DFT results

compound; symmetry; case; method; remark; result
zircon-type HfSiO₄; -; Al-H pair (Al(Si)–Hᵢ), charge -1, spin 1/2, about C1 symmetry, nucleus: O with 1 Al at 1.75 Å, 1 H at 1.90 Å and 2 Hf at 2.04 to 2.20 Å, 1.9 Å from the atom with the most spin; r2SCAN on HSE06 geometries; this charge is never the stable one; "quadrupole coupling eQVzz/h of ¹⁷O 0.76 MHz; net spin on the atom (in its Voronoi cell) 0.122 electrons"
baddeleyite (ZrO₂); -; Nb-vacancy pair (Nb(Zr)–v(O)), charge +2, spin 1/2, on the O site with 3 Zr at a mean 2.09 Å, about C1 symmetry, nucleus: O with 1 Nb at 1.93 Å and 2 Zr at 2.18 to 2.24 Å, 1.93 Å from the atom with the most spin; r2SCAN on HSE06 geometries; the sign means little, as η is near 1; quadrupole coupling eQVzz/h of ¹⁷O 1.66 MHz
β-Ga2O3; C2/m; Ti on Ga's site next to interstitial O, charge 0, spin 1/2, on the Ga site with 6 O at a mean 2.00 Å, about C1 symmetry, nucleus: O with 1 Ti at 1.93 Å, 1 O at 1.97 Å and 1 Ga at 2.01 Å, part of the defect and with the most spin; r2SCAN on HSE06 geometries; this charge is never the stable one; "quadrupole coupling eQVzz/h of ¹⁷O -6.91 MHz; net spin on the atom (in its Voronoi cell) 0.576 electrons"
m-HfO₂; -; Ca-S pair (Ca(Hf)–S(O)), charge -1, spin 1/2, on the O site with 3 Hf at a mean 2.08 Å, about C1 symmetry, nucleus: O with 3 Hf at 2.05 to 2.25 Å and 1 S at 2.35 Å, 2.35 Å from the atom with the most spin; r2SCAN on HSE06 geometries; this charge is never the stable one; "quadrupole coupling eQVzz/h of ¹⁷O -2.83 MHz; net spin on the atom (in its Voronoi cell) 0.264 electrons"
ordered Hf₀.₅Zr₀.₅O₂; Pc; Al-Y pair (Al(Zr)–Y(Hf)), polar orthorhombic phase, Hf and Zr in alternate (001) planes, charge -1, spin 1/2, about C1 symmetry, nucleus: O with 1 Al at 1.92 Å, 1 Zr at 2.40 Å and 1 Y at 2.43 Å, with the most spin; r2SCAN on HSE06 geometries; this charge is never the stable one; "quadrupole coupling eQVzz/h of ¹⁷O -12.2 MHz; net spin on the atom (in its Voronoi cell) 0.748 electrons"
rutile TiO₂; P4₂/mnm; F-F pair (F(O)–F(O)), charge 0, spin 1, about C2 symmetry, nucleus: O with 3 Ti at 1.86 to 2.03 Å, 2.03 Å from the atom with the most spin, mean of 2 alike; r2SCAN on HSE06 geometries; the sign means little, as η is near 1; quadrupole coupling eQVzz/h of ¹⁷O -1.20 MHz
α-Al2O3; R-3c; C on O's site next to Zn on Al's site, charge +2, spin 1/2, about C1 symmetry, nucleus: O with 4 Al at 1.84 to 1.97 Å, 2.62 Å from the atom with the most spin; r2SCAN on HSE06 geometries; -; "quadrupole coupling eQVzz/h of ¹⁷O 2.12 MHz; net spin on the atom (in its Voronoi cell) 0.028 electrons"
hexagonal La₂O₃; -; La-site Zn (Zn(La)), charge 0, spin 1/2, about Cs symmetry, nucleus: O with 1 Zn at 2.01 Å and 3 La at 2.43 to 2.53 Å, 3.11 Å from the atom with the most spin, mean of 2 alike; r2SCAN on HSE06 geometries; a lower, rearranged state exists; "quadrupole coupling eQVzz/h of ¹⁷O -2.81 MHz; net spin on the atom (in its Voronoi cell) 0.043 electrons"
cubic Y₂O₃; -; Ca-N pair (Ca(Y)–N(O)), charge -1, spin 1/2, on the Y site with 6 O at a mean 2.28 Å, about C1 symmetry, nucleus: O with 4 Y at 2.26 to 2.31 Å, 3.0 Å from the atom with the most spin; DD-PBE0 on HSE06 geometries; the sign means little, as η is near 1; quadrupole coupling eQVzz/h of ¹⁷O 0.57 MHz
bixbyite In₂O₃; Ia3̄; In-site Os (Os(In)), charge +1, spin 1, on the In site with 6 O at a mean 2.18 Å, about Ci symmetry, nucleus: O with 1 Os at 2.05 Å and 3 In at 2.19 to 2.26 Å, 2.05 Å from the atom with the most spin, mean of 2 alike; r2SCAN on HSE06 geometries; -; "quadrupole coupling eQVzz/h of ¹⁷O -3.18 MHz; net spin on the atom (in its Voronoi cell) 0.041 electrons"
ZrSiO4; I41/amd; Al on Si's site next to a vacancy of O, charge 0, spin 1/2, about Cs symmetry, nucleus: O with 1 Al at 1.71 Å and 2 Zr at 2.12 to 2.14 Å, 1.71 Å from the atom with the most spin; PBEsol on HSE06 geometries; the sign means little, as η is near 1; quadrupole coupling eQVzz/h of ¹⁷O -2.13 MHz
rutile SnO2; P42/mnm; N on O's site next to Zn on Sn's site, charge -2, spin 1/2, about C2v symmetry, nucleus: O with 3 Sn at 2.06 to 2.09 Å, 2.96 Å from the atom with the most spin, mean of 4 alike; r2SCAN on HSE06 geometries; -; "quadrupole coupling eQVzz/h of ¹⁷O 6.24 MHz; net spin on the atom (in its Voronoi cell) 0.012 electrons"
MgO; Fm-3m; N on O's site next to N on O's site, charge +2, spin 1, about D2h symmetry, nucleus: O with 6 Mg at 1.91 to 2.17 Å, 3.17 Å from the atom with the most spin, mean of 4 alike; r2SCAN on HSE06 geometries; -; "quadrupole coupling eQVzz/h of ¹⁷O -0.62 MHz; net spin on the atom (in its Voronoi cell) 0.009 electrons"
α-quartz SiO₂; -; Al-S pair (Al(Si)–S(O)), charge +2, spin 1/2, about C1 symmetry, nucleus: O with 2 Si at 1.62 to 1.63 Å, 2.85 Å from the atom with the most spin; r2SCAN on HSE06 geometries; -; "quadrupole coupling eQVzz/h of ¹⁷O -4.97 MHz; net spin on the atom (in its Voronoi cell) 0.033 electrons"
zincite (ZnO); -; Ag-N pair (Ag(Zn)–N(O)), charge +2, spin 1, about Cs symmetry, nucleus: O with 4 Zn at 1.91 to 2.06 Å, 4.68 Å from the atom with the most spin; HSE06 hybrid DFT; the sign means little, as η is near 1; "quadrupole coupling eQVzz/h of ¹⁷O 1.32 MHz; field-gradient asymmetry η 0.97"